Simulation summary

Within HSE06 on r²SCAN geometries, an O atom (bonded to 2 In and 2 Zn; 2.80 Å from the defect) at an O vacancy holding one H (charge +1; as H on metal; the missing O was bonded to 2 In and 1 Zn; nearest metals Zn at 2.1 Å, In at 2.1 Å, In at 2.1 Å, Ga at 3.0 Å and Zn at 3.5 Å) in amorphous InGaZnO4 generated with a cooling rate of 3 K/ps (remark: such values missed their lab check; a learned potential made the glass) is found to have a ¹⁷O NMR quadrupolar coupling parameter C_Q of -2.56 MHz.
An O atom (bonded to 1 Ga and 2 Zn at 1.89 to 1.97 Å) in amorphous In-Ga-Zn oxide (In:Ga:Zn = 4:2:3) (defect-free, quenched sample 3) was studied in r²SCAN with semicore states (remark: such values missed their lab check; a learned potential made the glass; the sign means little, as η is near 1), where its ¹⁷O NMR quadrupolar coupling parameter C_Q equals 3.20 MHz.
An O atom (bonded to 1 In, 1 Ga and 1 Zn; 2.84 Å from the defect) at an O vacancy (charge 0; the missing O was bonded to 1 In, 1 Ga and 1 Zn; nearest metals Ga at 1.5 Å, In at 1.7 Å, Zn at 2.0 Å, Ga at 3.1 Å and Zn at 3.5 Å) in amorphous In-Ga-Zn-O (In:Ga:Zn = 2:1:1) was studied in LAK on r²SCAN geometries (remark: such values missed their lab check; a learned potential made the glass), where its ¹⁷O NMR quadrupolar coupling parameter C_Q equals 5.88 MHz.
An O atom (bonded to 1 In and 2 Ga at 1.80 to 2.17 Å) (the lower in coupling of 2 such) in amorphous In-Ga-Zn-O (In:Ga:Zn = 2:2:1) (quenched structure 3, no defects) was studied in LAK on r²SCAN geometries (remark: such values missed their lab check; a learned potential made the glass; the sign means little, as η is near 1), where its ¹⁷O NMR quadrupolar coupling parameter C_Q equals -4.09 MHz.